{"formula": "hcp Ru (10-11)[1-210] symmetric tilt grain boundary containing Sb", "case": "1 solute atom per 0.66 nm²", "xc": "DFT-PBEsol", "remark": "only its sign in r2SCAN was checked against measurements", "ΔW_sep per solute atom (Rice-Wang), solute at the most stable site of either fracture surface, negative for embrittlement [eV]": -2.95}
{"formula": "Co_Si at the (114)[1-10] symmetric tilt grain boundary in C11b WSi2", "case": "1 solute atom per 0.82 nm²", "xc": "DFT-PBEsol", "remark": "not checked against measurements; the fracture surfaces are metastable", "Rice-Wang change in cleavage work per impurity atom (negative when embrittling), impurity left in place on cleavage [eV]": 1.97}
{"formula": "Mo at the Σ3 (112)[1-10] symmetric tilt grain boundary in fcc Ir", "case": "one solute atom per 0.72 nm²", "xc": "DFT-r2SCAN", "remark": "only its sign was checked against measurements", "ΔW_sep per solute atom (Rice-Wang), solute at the most stable site of either fracture surface, negative for embrittlement [eV]": -0.26, "ΔW_sep (solute at its lowest-energy fracture-surface site) [J m⁻²]": -0.06}
{"formula": "C54 TiSi2(001)/N-terminated TiN(111) coincidence interface containing interstitial H", "case": "one solute atom per 1.38 nm², matched at 7:19 surface cells, rotated by 4.2°, TiN strained by -3.1% and -3.6%, with a the shortest axis and c the longest", "xc": "DFT-r2SCAN", "remark": "this method missed its lab check; an idealized interface, with no sites tried inside the TiN; the fracture surfaces are metastable; the host has moments that may be an artifact; the conductor would break within itself first", "free-surface minus interface segregation energy per solute atom (Rice-Wang, negative = embrittling), with the solute on the TiSi2 fracture surface [eV]": -1.29, "change in work of separation per unit area, solute on the TiSi2 fracture surface [J m⁻²]": -0.15}